Simulation summary

When As4La2Ni3Zn in No. 115 is calculated with DFT-r2SCAN, the colour CIELAB (L*) is 75, the colour CIELAB (a*) is -1, the colour CIELAB (b*) is 2 and the colour CIELAB (C*) is 3. When MnZn8 in I4/mmm is calculated with DFT-r2SCAN, the log moment slope with log volume is 0.70 and the hydrostatic bulk modulus is 90.6 GPa. We ran DFT-r2SCAN on Zr4GeC3 in P63/mmc and found that its interband ε2 (3 eV) is 12 and its interband ε2 (5 eV) is 8.8. When C10H10N4O2 in No. 15 is calculated with r²SCAN+rVV10 shifted to the HSE06 gap, the refractive index at 589 nm (at 23° from a) is 1.62, the refractive index at 589 nm (along b) is 1.84 and the refractive index at 589 nm (at 48° from c) is 2.03. We ran DFT-r2SCAN on GeLaZn11 in No. 12 and found that its absorption of a small sphere in water (400 to 700 nm) is 8.8 μm²/μm³ and its absorption of a small sphere in water (700 to 1350 nm) is 2.6 μm²/μm³. We ran DFT-r2SCAN on TbPdAl in P-62m and found that its mean Bader basin volume (Tb) is 17.3 Å³, its mean Bader basin volume (Pd) is 28.2 Å³ and its mean Bader basin volume (Al) is 14.0 Å³. We ran DFT-r2SCAN on B6Ba2FNa3O12 in No. 176 and found that its energy above hull is 0.0 meV/atom, its cohesive energy is 6.07 eV/atom and its density is 3.48 g/cm³. When In9Y3Zn2 in No. 71 is calculated with DFT-r2SCAN, the mean Bader charge (Y) is 1.52 e, the mean Bader charge (Zn) is -0.31 e and the mean Bader charge (In) is -0.44 e. We ran r²SCAN+rVV10 on BeCsLuSe3 in No. 63 and found that its electron density of states mass is 0.70 m_e, its effective density of conduction states at 300 K is 1.5e+19 per cm³, its distance to the next conduction band is 0.36 eV, its hole mass is 0.61 m_e, its hole density of states mass is 1.2 m_e and its effective density of valence states at 300 K is 3.3e+19 per cm³. When Au5F21Y2 in No. 13 is calculated with DFT-r2SCAN, the density is 6.10 g/cm³. We ran DFT-r2SCAN on BaIn2O4 in P21/m and found that its hole mass (at 2° from a) is 1.4 m_e, its hole mass (along b) is 3.5 m_e and its hole mass (at 2° from the normal to the ab plane) is 8.3 m_e. When Ba3In2O5Se in No. 123 is calculated with DFT-r2SCAN, the bulk over shear modulus is 2.13, the longitudinal sound speed is 4.54 km/s, the transverse sound speed is 2.44 km/s, the mean sound speed is 2.73 km/s, the Debye temperature is 304 K and the minimum lattice thermal conductivity is 0.74 W/(m K). We ran r²SCAN+rVV10 on La2PtSe in No. 166 and found that its permittivity at 633 nm (ε1) is 0.82 and its permittivity at 633 nm (ε2) is 3.7. When C10H6CdN12 in No. 141 is calculated with r²SCAN+SOC, the valence spin splitting is 0.00 meV, the valence spin splitting coefficient α is 0.00 eV Å, the conduction spin splitting is 0.00 meV and the conduction spin splitting coefficient α is 0.00 eV Å. We ran r²SCAN+U on O6TiV2 in No. 8 and found that its elastic constant (C44) is 80.3 GPa, its elastic constant (C55) is 95.6 GPa, its elastic constant (C66) is 52.4 GPa, its elastic constant (C15) is -31.5 GPa, its elastic constant (C25) is -36.8 GPa and its elastic constant (C35) is -53.3 GPa. When Mg2N6Nb3Zr in No. 12 is calculated with DFT-r2SCAN, the width of hyperbolic range is 0.46 eV and the mean interband ε2 from 800 to 2500 nm is 22. When lanthanum phosphinate (La(H2PO2)3) in No. 2 is calculated with r²SCAN shifted to the HSE06 gap, the onset of direct absorption at 1 per μm is 7.16 eV, the calculated onset above band gap is 0.17 eV, the onset of direct absorption at 10 per μm is 7.65 eV, the direct absorption at 589 nm is 0.00 per μm and the efficiency of an ideal solar cell 0.5 μm thick by direct absorption is 0.0 %. When Ga3NiRu2 in No. 123 is calculated with DFT-r2SCAN, the nearest neighbours (Ni–Ga) is 2.54 Å and the nearest neighbours (Ru–Ga) is 2.55 Å. When Br6CsTl5 in No. 12 is calculated with r²SCAN+rVV10, the energy above hull is 41 meV/atom, the cohesive energy is 2.88 eV/atom, the density is 6.02 g/cm³ and the formation energy with spin-orbit coupling is -1.026 eV/atom. When AuInPdZn in No. 216 is calculated with DFT-r2SCAN, the electrons per atom (filled shells, Pd 4d) is 9.5, the band centre from the Fermi level (filled shells, Pd 4d) is -3.13 eV, the electrons per atom (filled shells, Au 5d) is 9.7, the band centre from the Fermi level (filled shells, Au 5d) is -5.36 eV, the electrons per atom (filled shells, Zn 3d) is 10 and the band centre from the Fermi level (filled shells, Zn 3d) is -7.80 eV. We ran DFT-r2SCAN on CuGe4Ir3Y2 in No. 115 and found that its interband ε2 (0.5 eV) is 61, its interband ε2 (0.75 eV) is 65, its interband ε2 (1 eV) is 42, its interband ε2 (1.25 eV) is 30, its interband ε2 (1.5 eV) is 25 and its interband ε2 (2 eV) is 10. When BaPt4Bi12 in Im-3 is calculated with r²SCAN+rVV10, the interband ε2 (0.5 eV) is 85, the interband ε2 (0.75 eV) is 37, the interband ε2 (1 eV) is 29, the interband ε2 (1.25 eV) is 37, the interband ε2 (1.5 eV) is 36 and the interband ε2 (2 eV) is 24. When BrGaGe in No. 63 is calculated with r²SCAN+rVV10 shifted to the HSE06 gap, the refractive index at 589 nm (along a) is 3.92, the refractive index at 589 nm (along b) is 2.84 and the refractive index at 589 nm (along c) is 2.94. We ran r²SCAN+rVV10 on Br6MgNaNp in No. 163 and found that its magnetisation is 0.17 T.